Computed values

At the PBEsol (partly with r2SCAN force constants) + T-matrix and Boltzmann transport level, a C dopant on an O site (CO) in beta-gallium oxide (C2/m, No. 12) (three-coordinate oxygen site adjoining two Ga-centered tetrahedra, defect charge +4, carbon displaced on relaxation, akin to a vacancy-interstitial complex, scattering by free carriers excluded, 1 × 10^20 defects per cm³, averaged over crystal directions) (remark: the same calculation in r2SCAN missed its lab check on dopants that give free carriers; the defect's scattering is probably a little low; rough, as an atom is too loosely held to be harmonic) shows a lattice thermal conductivity (T = 300 K, boundary mean free path Λb = 20 nm) of 3.78 W/(m K), a lattice thermal conductivity (T = 300 K, boundary mean free path Λb = 100 nm) of 4.92 W/(m K) and a lattice thermal conductivity (T = 300 K, boundary mean free path Λb = 1000 nm) of 6.48 W/(m K). At the r2SCAN + T-matrix and Boltzmann transport level, Fe on Ga's site in wurtzite GaN (P63mc) (neutral, 5 unpaired electrons, 1e20 defects/cm³) (remark: this method missed its lab check; leaves out scattering by the defect's spin or reorientation) shows a phonon thermal conductivity normal to the c-axis at 300 K of 217 W/(m K) and a κph(300 K) along c of 218 W/(m K). According to PBEsol (partly with r2SCAN force constants) + T-matrix and Boltzmann transport, a H substitutional (HGe) in diamond-cubic germanium (Fd-3m, No. 227) (1E20 defects/cm3 of charge -3, H shifted off its lattice site (interstitial-like, adjacent vacancy), phonon scattering by carriers not included) (remark: the same calculation in r2SCAN missed its lab check on dopants that give free carriers; rough, as its electronic state depends on the k-points; the host's gap nearly or wholly closes in this functional; rough, as an atom is too loosely held to be harmonic; sensitive to a small gap between the defect's levels) has a lattice thermal conductivity (T = 300 K, boundary mean free path Λb = 20 nm) of 4.44 W/(m K), a lattice thermal conductivity (T = 300 K, boundary mean free path Λb = 100 nm) of 6.52 W/(m K) and a lattice thermal conductivity (T = 300 K, boundary mean free path Λb = 1000 nm) of 8.33 W/(m K). At the r2SCAN + T-matrix and Boltzmann transport level, the Ni interstitial (Ni_i) in boron nitride (BN) (F-43m, No. 216) (neutral, defect concentration 1 × 10²⁰ cm⁻³) (remark: this method missed its lab check; rough, as a distortion around the defect is nearly unstable) shows a phonon thermal conductivity at 300 K including only the defect's force-constant perturbation and not its mass of 232 W/(m K). According to r2SCAN + T-matrix and Boltzmann transport, a Cr dopant on a B site (CrB) in zincblende boron phosphide (F-43m, No. 216) (neutral charge state, spin magnetic moment 3 μB) (remark: this method missed its lab check; leaves out scattering by the defect's spin or reorientation; rough, as it's largely extrapolated to long waves; rough, as its electronic state depends on the k-points) has a lattice thermal conductivity κL (300 K, 1e21 defects/cm³) of 20.7 W/(m K). According to HSE06 (partly with r2SCAN force constants) + T-matrix and Boltzmann transport, N on As's site in zinc-blende InAs (F-43m) (neutral, 1e20 defects/cm³) (remark: the same calculation in r2SCAN missed its lab check) has a lattice thermal conductivity (T = 300 K, boundary mean free path Λb = 20 nm) of 2.98 W/(m K), a lattice thermal conductivity (T = 300 K, boundary mean free path Λb = 100 nm) of 6.47 W/(m K) and a lattice thermal conductivity (T = 300 K, boundary mean free path Λb = 1000 nm) of 13.5 W/(m K). At the HSE06 (partly with r2SCAN force constants) + T-matrix and Boltzmann transport level, Na on In's site in zinc-blende InP (F-43m) (charge -2, no free-carrier scattering, 1e20 defects/cm³) (remark: the same calculation in r2SCAN missed its lab check on dopants that give free carriers; the defect's scattering is probably a little low) shows a lattice thermal conductivity (T = 300 K, boundary mean free path Λb = 20 nm) of 3.55 W/(m K), a lattice thermal conductivity (T = 300 K, boundary mean free path Λb = 100 nm) of 7.04 W/(m K) and a lattice thermal conductivity (T = 300 K, boundary mean free path Λb = 1000 nm) of 12.2 W/(m K). At the PBEsol (partly with r2SCAN force constants) + T-matrix and Boltzmann transport level, the oxygen monovacancy (V_O) in indium gallium zinc oxide (ZnInGaO4) (R3m, No. 160) (ordered cell, site: O (nearest neighbors 3 Ga, 1 Zn), charge state: +2, defect conc.: 1e20 cm^-3, carrier scattering excluded) (remark: the same calculation in r2SCAN missed its lab check on dopants that give free carriers; the defect's scattering is probably a little low; the change in the bonds probably reaches beyond the atoms calculated; the real, disordered material conducts heat much less well; a lower structure may have been missed; this charge state may not be the stable one) shows a phonon thermal conductivity normal to the c-axis at 300 K of 19.8 W/(m K) and a κph(300 K) along c of 16.4 W/(m K). According to r2SCAN + T-matrix and Boltzmann transport, a Gd dopant on a Ga site (GdGa) in zincblende gallium arsenide (F-43m, No. 216) (neutral, defect concentration 1 × 10²⁰ cm⁻³) (remark: this method missed its lab check) has a κL (300 K, defect mass perturbation only) of 29.6 W/(m K) and a κL (300 K, defect IFC perturbation only) of 21.1 W/(m K). According to r2SCAN + T-matrix and Boltzmann transport, a Pt dopant on a Si site (PtSi) in 4H-silicon carbide (4H structure, defect on Si_h with net charge -1 and 3 unpaired electrons, carrier scattering not included, 1e20 defects per cm³, mean over crystal directions) (remark: this method missed its lab check on dopants that give free carriers; the defect's scattering is probably a little low; leaves out scattering by the defect's spin or reorientation) has a lattice thermal conductivity (T = 300 K, boundary mean free path Λb = 20 nm) of 25.3 W/(m K), a lattice thermal conductivity (T = 300 K, boundary mean free path Λb = 100 nm) of 54.6 W/(m K) and a lattice thermal conductivity (T = 300 K, boundary mean free path Λb = 1000 nm) of 86.2 W/(m K). According to r2SCAN + T-matrix and Boltzmann transport, a Zn dopant on a Mg site (ZnMg) in B1 magnesium oxide (neutral, defect concentration 1 × 10²⁰ cm⁻³) (remark: this method missed its lab check) has a lattice thermal conductivity (T = 300 K, boundary mean free path Λb = 20 nm) of 18.2 W/(m K), a lattice thermal conductivity (T = 300 K, boundary mean free path Λb = 100 nm) of 28.5 W/(m K) and a lattice thermal conductivity (T = 300 K, boundary mean free path Λb = 1000 nm) of 37.7 W/(m K). At the r2SCAN + T-matrix and Boltzmann transport level, a F dopant on a P site (FP) in zincblende aluminum phosphide (F-43m, No. 216) (neutral, off-site F, vacancy–interstitial-like, defect concentration 1×10²⁰ cm⁻³) (remark: this method missed its lab check) shows a κL (300 K, defect mass perturbation only) of 97.8 W/(m K) and a κL (300 K, defect IFC perturbation only) of 41.5 W/(m K). At the PBEsol (partly with r2SCAN force constants) + T-matrix and Boltzmann transport level, an Al dopant on a Hf site (AlHf) in m-hafnium oxide (direction-averaged, q = +1, n_def = 1e20 cm⁻³, carrier-phonon scattering not included) (remark: the same calculation in r2SCAN missed its lab check on dopants that give free carriers; the defect's scattering is probably a little low; the host's anharmonic force constants fit less well than usual; rough, as a distortion around the defect is nearly unstable) shows a κL (300 K, defect IFC perturbation only) of 9.25 W/(m K). At the HSE06 (partly with r2SCAN force constants) + T-matrix and Boltzmann transport level, a S dopant on an O site (SO) in wurtzite beryllium oxide (uncharged defects at 1E20/cm3, mean over crystal directions) (remark: the same calculation in r2SCAN missed its lab check) shows a κL (300 K, defect mass perturbation only) of 270 W/(m K) and a κL (300 K, defect IFC perturbation only) of 268 W/(m K). At the PBEsol (partly with r2SCAN force constants) + T-matrix and Boltzmann transport level, Mg on Ge's site in zinc-blende GeSi (F-43m) (ordered model, neutral, 2 unpaired electrons, 1e20 defects/cm³) (remark: the same calculation in r2SCAN missed its lab check; leaves out scattering by the defect's spin or reorientation; the change in the bonds probably reaches beyond the atoms calculated; rough, as its electronic state depends on the k-points; the real, disordered material conducts heat much less well) shows a κL (300 K, defect mass perturbation only) of 80.3 W/(m K) and a κL (300 K, defect IFC perturbation only) of 37.4 W/(m K). According to r2SCAN + T-matrix and Boltzmann transport, an In dopant on an Al site (InAl) in B3 aluminum arsenide (neutral, defect concentration 1 × 10²⁰ cm⁻³) (remark: this method missed its lab check) has a lattice thermal conductivity (T = 300 K, boundary mean free path Λb = 20 nm) of 7.52 W/(m K), a lattice thermal conductivity (T = 300 K, boundary mean free path Λb = 100 nm) of 16.0 W/(m K) and a lattice thermal conductivity (T = 300 K, boundary mean free path Λb = 1000 nm) of 27.5 W/(m K).